Simulation summary

Formula  Functional  net spin moment [μ_B/atom]
beta-O5SV  r2SCAN meta-GGA  0.00